Calculated properties

CaCl<sub>2</sub>·2H<sub>2</sub>O in No. 60, p-type transport; HSE06 + spin-orbit coupling; maximum power factor divided by relaxation time at 300 K 30 ×10¹⁰ W/(m K² s); maximum power factor divided by relaxation time at 600 K 36 ×10¹⁰ W/(m K² s); maximum power factor divided by relaxation time at 900 K 32 ×10¹⁰ W/(m K² s)
TaO<sub>2</sub>F (tantalum dioxyfluoride) in No. 74, n-type conduction; HSE06 + spin-orbit coupling; peak τ-scaled power factor σS²/τ at 300 K under the constraint abs(S) ≥ 100 μV K⁻¹ 14 ×10¹⁰ W/(m K² s)
TaSnO<sub>3</sub> in No. 5, p-type transport; HSE06 + spin-orbit coupling; peak τ-scaled power factor σS²/τ at 900 K under the constraint abs(S) ≥ 100 μV K⁻¹ 12 ×10¹⁰ W/(m K² s)
ZrSe2 in R-3m, holes; r2SCAN + spin-orbit coupling (remark: The undoped crystal's own electrons and holes change the coefficient by 10 μV/K or more up to 10¹⁹ per cm³ at 600 K and up to 10¹⁹ at 900 K, and the second set's often at heavier doping and lower temperature too. Those values, of which some even have their sign reversed, hang on the gap, and on giving electrons and holes the same relaxation time. r2SCAN usually makes a gap too narrow. HSE06 gives these bands a gap of 0.71 eV); peak τ-scaled power factor σS²/τ at 300 K under the constraint abs(S) ≥ 100 μV K⁻¹ 7.9 ×10¹⁰ W/(m K² s)